Computed values

Within r2SCAN, calcium copper nitride (Ca$_2$CuN$_2$) (space group I4/mmm, No. 139) (remark: the magnetic order is undecided) is found to have a net moment of 0.19 μB/atom.
Within PBEsol, TiP-type ZrAs is found to have a rise of pressure for each kelvin at fixed volume and 300 K by PBEsol of 3.04 MPa/K.